Simulation summary

Compound	Symmetry	Functional	Calculated band gap [eV]
Cs₅AgBr₄	I4/mmm	HSE	1.93
Rb₂Y₂PtO₆	C2/m	r²SCAN	2.70